| crystal | space group | method | Debye temperature derived from elastic moduli [K] |
|---|---|---|---|
| ordered In0.5Al0.5S | P-1, triclinic | PBEsol | 205.9 |
| Ta5Re6Si | Cmmm, orthorhombic | PET-MAD-S 1.6 (machine-learned potential) | 331.4 |
| V3C | Pmmn | PBEsol | 635.7 |
| Ti3MoCo2 | Cmmm, orthorhombic | EAM (force field) | 351.5 |
| TiTaCo2Al2Ni2 | Cm, monoclinic | MACE-MPA-0 (machine-learned potential) | 360.2 |
| Cd5Se4Te | I-4 | PBEsol | 177.1 |
| Y4AlSe2 | Cmcm, orthorhombic | PBEsol | 275.4 |
| Lu2S3O | Cm | MACE-MPA-0+D3(BJ) (machine-learned potential) | 242.3 |
| ZrIrAl2 | Cmcm, orthorhombic | SevenNet-l3i5 (machine-learned potential) | 212.7 |
| RbKCdSi | Amm2, orthorhombic | PET-OMat-S (machine-learned potential) | 156.4 |
| LaBiO2Te | I4mm, tetragonal | PBEsol | 246.3 |
| RbCdInI4Br2 | C2, monoclinic | r2SCAN | 100.1 |